[r2SCAN+rVV10] titanium-doped Hf0.5Zr0.5O2 in the polar Pca2_1 phase, Ti on 6.25% of cation sites, biaxially strained (+3%) (111) film, single Hf15Zr15Ti2O64 SQS, coherent polarization reversal, O-crossing path through Pbcm (cation planes traversed): mean anion shift relative to the cation sublattice = 0.836 Å, path-averaged effective charge of an anion = -2.04 e
[LDA] Sb-doped m-Hf0.5Zr0.5O2 (P21/c), 18.8 cat% Sb, with 4.69% compensating O vacancies, fully relaxed Hf13Zr13Sb6O61 supercell, one special quasi-random structure (remark: not checked against measurements): shortest pseudocubic lattice parameter = 5.137 Å, middle pseudocubic lattice parameter = 5.148 Å, length of the longest pseudocubic cell edge = 5.333 Å
[transition-state theory on rev-vdW-DF2//r2SCAN+rVV10 (no better than guessing on published processes)] TiN(111) bearing a full monolayer of O on the next N sites, one third of them capped with H, vs. amorphous HfO2 at 6.7 OH/nm², initial uptake of MoO2Cl2 after the inhibitor butylphosphonic acid (100 Pa; a full layer wherever it stays), P_prec = 10 Pa (remark: this method missed its lab check on sticking probabilities; first steps on ideal surfaces, not a film's selectivity; one patch of a glass that a learned potential made; the limits are for a further step that takes 1 s or no time; this approach missed its lab check on selectivity; uptake on HfO2 is rough; uptake on oxidised TiN is rough): lower bound on log₁₀(r_TiN,ox/r_HfO2) for oxidized TiN at 250 °C = 5.0, lower bound on log₁₀(r_TiN,ox/r_HfO2) for oxidized TiN at 400 °C = 3.9, lower bound on log₁₀(r_TiN,ox/r_HfO2) for oxidized TiN at 550 °C = 3.2, upper limit of lg(R_TiN,ox/R_HfO2) at T = 250 °C = 7.8, upper limit of lg(R_TiN,ox/R_HfO2) at T = 400 °C = 7.1, upper limit of lg(R_TiN,ox/R_HfO2) at T = 550 °C = 6.6
[DD-PBE0 on HSE06 geometries] wurtzite AlN, O on the N site, charge 0, spin 1/2, about Cs symmetry, nucleus: Al with 4 N at 1.87 to 1.90 Å, 3.12 Å from the atom with the most spin, mean of 2 alike (remark: this charge is never the stable one; the isotropic part lacks core polarization): ²⁷Al isotropic hyperfine coupling constant = 32.3 MHz, b(²⁷Al) = (A_∥ − A_iso)/2 = 1.59 MHz
[optB88-vdW//r2SCAN+rVV10] a-SiO2 (4.1 OH/nm²), bis(tert-butylimido)bis(dimethylamido)molybdenum adsorbed on a full inhibitor layer of (dimethylamino)trimethylsilane (bound by SiMe3(NMe2) + H* → SiC3H9* + C2H7N; 2.8 per nm²), slab cell with a surface area of 1.45 nm² (remark: not checked against measurements; one patch of a glass that a learned potential made; the slab has a lower form): adsorption energy for molecular (undissociated) adsorption, negative if favourable = -1.01 eV
[r2SCAN+rVV10] charge-compensated V-doped monoclinic Hf0.5Zr0.5O2 (P21/c) with V on 12.5% of the metal sites and metal vacancies on 3.12% of the metal sites, fully relaxed Zr14Hf13V4O64 supercell, one special quasi-random structure: mean q_B(V) = 2.33 e, mean q_B(Hf) = 2.72 e, mean q_B(Zr) = 2.68 e, mean q_B(O) = -1.28 e
[RPBE//PBE0-D3(BJ)] gas-phase reaction Al(C2H5)2(MeCp) → Al(C2H5)(MeCp) + C2H5 (remark: not checked against measurements): molar reaction enthalpy at 298 K = 236.0 kJ/mol
[dielectric-dependent range-separated hybrid r2SCAN] an adatom of Ti on free-standing monolayer 1T-ZrSe2 (remark: such values missed their lab check): (2+/1+) defect level above the top of the valence band = 0.72 eV, (2+/1+) defect level below the bottom of the conduction band = 1.10 eV, Fermi-level position of the +2/+1 charge-state transition, with the vacuum level as zero = -5.78 eV, (1+/0) defect level above the top of the valence band = 1.22 eV, (1+/0) defect level below the bottom of the conduction band = 0.60 eV, Fermi-level position of the +1/0 charge-state transition, with the vacuum level as zero = -5.28 eV
[HSE06-D3(BJ)//r2SCAN+rVV10] otherwise H-terminated Si(001)-(2×1), reaction SiH2Cl* + H* → SiH2* + HCl(g) (elimination from an adsorbed fragment; the group's Cl leaves with the other site's H, and its Si atom bonds to that site) at the two atoms of one dimer (Si-SiH2Cl and Si-H), lateral cell area of 2.36 nm² (remark: not checked against measurements): energy of reaction to the separated products = 2.18 eV, reaction energy with products still adsorbed = 1.88 eV, desorption energy of the gaseous product = 0.30 eV
[rev-vdW-DF2] ring-C6 adsorbed on Si-terminated TaSi2(10-12), ring-C6: a ring of bare carbon atoms (remark: this method missed its lab check; the surface itself rearranges): formation energy (reference species: CH4(g), H2(g)) = 9.80 eV
[HSE06 on r2SCAN geometries] amorphous In-Ga-Zn oxide (In:Ga:Zn = 4:2:3), O atom (bonded to 2 In and 2 Ga; to 1 In and 2 Ga without the defect; 2.36 Å from the defect) at an O vacancy holding two H (charge +2; as one H on metal and a hydroxyl; the missing O was bonded to 3 In; nearest metals In at 2.0 Å, In at 2.2 Å, In at 2.2 Å, Ga at 3.0 Å and Zn at 3.1 Å) (remark: such values missed their lab check; a learned potential made the glass): ¹⁷O quadrupolar coupling constant C_Q = 2.87 MHz
[harmonic transition-state theory on r2SCAN+rVV10//rev-vdW-DF2] dissociation of adsorbed SiH2Br2 into SiHBr2* and H* on Si-terminated C54 TiSi2(111) (remark: the same calculation in rev-vdW-DF2 missed its lab check on barriers; no saddle, as the path falls straight to the products): lg(k_fwd/s⁻¹) at 200 °C = 12.1, lg(k_fwd/s⁻¹) at 300 °C = 12.2, lg(k_fwd/s⁻¹) at 400 °C = 12.2, log10 k_b (s⁻¹ per site, unit coverages) at 300 °C = 7.8, common logarithm of the reaction probability per molecule striking the surface from the gas at 300 °C = -0.1
[rev-vdW-DF2] surface reaction Mo((CH3)3CN)2(ads) → Mo((CH3)3CN)(ads) + (CH3)3CN(ads) on Mo(110) (remark: this method missed its lab check; a ligand is bound by another atom than usual; the saddle is mainly another motion than the bond's breaking): activation barrier relative to the adsorbed reactant = 0.50 eV
[r2SCAN + transition-state theory with a kT/h prefactor] a regular In-O bond near the interface of amorphous SiO2 on amorphous InGaZnO4 (model 2), 0.2 Å into the amorphous SiO2 from interface 2, total charge 0, reaction: In-O + H2 → In-H + H-O (remark: one path at one site in one model; may include a change elsewhere in the stack; not checked against measurements): log10 k_f (k_f in s⁻¹, ZPE-corrected) at 125 °C = -4.5, log10 k_f (k_f in s⁻¹, ZPE-corrected) at 400 °C = 2.8
[r2SCAN+rVV10] 1 ML H(fcc)/Ru(0001), N atom (in C6H18N3Sn; bonded to 2 C and Sn; one of 2 alike) of reacted Sn(NMe2)4 (split into C6H18N3Sn (on Ru) and C2H7N (with H from the slab, with no bond to the surface)), adsorption density 0.99 nm⁻² (remark: other products may be lower): interatomic distance between bonded N and C atoms = 1.44 Å, interatomic distance between bonded N and Sn atoms = 2.05 Å, height h above the top non-H atom of the adsorbate-free slab = 4.2 Å
[PBEsol] AlN (wurtzite), Mg content 16.7% and Zr content 16.7% of cation sites, (0001) film, equibiaxial strain 0%, one SQS realization, cell contents Al32Mg8Zr8N48 (remark: the same calculation in r2SCAN+rVV10 missed its lab check): piezoelectric coupling coefficient k_t^2 = 19.7 %